Computed values

crystal	space group	theory	energy spacing of the two uppermost valence bands [eV]
K₂Mo₃O₁₂Zn₂	P2₁/c	r2SCAN meta-GGA	0.00
Ba₂O₆RbRe	P2₁/c	r2SCAN meta-GGA	0.00
Nd₂PrRb₃Te₆	C2/m	r2SCAN+rVV10	0.00
AuCs₄H₃	Pmmm	r2SCAN+rVV10	0.26
CeCs₂Ho₂Se₆	C2/m	r2SCAN+rVV10	0.01
C28H16N4O2S2	P-1	r2SCAN+rVV10	0.13
Mg3As2	R-3c	r2SCAN meta-GGA	0.41
AlCs₃Ge₂O₇	C2/c	r2SCAN meta-GGA	0.00
LaRhH4	Immm	r2SCAN meta-GGA	0.69
LiO₄TlZn₂	I4̄2m	r2SCAN meta-GGA	0.00
Cs₃Dy₂Se₆Tm	C2/m	r2SCAN+rVV10	0.00
N₂Na₂Si	Pbcn	r2SCAN meta-GGA	0.00
Nd2(SO4)3	C2/c	r2SCAN meta-GGA	0.00
CsF₄Ga	P4/mmm	r2SCAN meta-GGA	0.00
ordered ZnTe₀.₅Se₀.₅	P3m1	r2SCAN+rVV10	0.00
Cs₂Pb₂S₃	P2₁/c	r2SCAN+rVV10	0.68